## Mo2AsTe4 (P-3m1)
hybrid DFT (HSE06) results
theoretical energy gap: 1.00 eV

## (100)-oriented β-tin surface
DFT (r2SCAN) results
work function φ: 4.19 eV
lab value: work function = 4.4 eV ((100) face)

## Ag₂GaAlTe₄ (I-42m, #121), temperature: 600, bands: hse06, carriers: electrons, doping: 19
r²SCAN's bands fitted to HSE06's (with spin-orbit coupling) results
bandgap of the input band structure (HSE06 with SOC): 0.75 eV

## zinc cyanamide (P4₂/mmc, #131)
r²SCAN+rVV10 results
volumetric mass density: 3.44 g/cc
formation energy with respect to competing phases: 44 meV atom⁻¹
cohesive energy Ec: 4.87 eV per atom

## In₄Se₅ (C2, #5)
r²SCAN+rVV10 results
volumetric mass density: 5.72 g/cc
formation energy with respect to competing phases: 5 meV atom⁻¹
cohesive energy Ec: 3.34 eV per atom

## (031)-oriented CoFe₂Te₃ surface (Imm2, #44)
DFT (r2SCAN) results
E_surf: 0.15 J/m2

## (11-1)-oriented SiTe₂O₈ surface (P2/c, #13)
DFT (r2SCAN) results
E_surf: 1.10 J/m2

## TaW₂ (I4/mmm, #139)
DFT (r2SCAN) results
K0: 280 GPa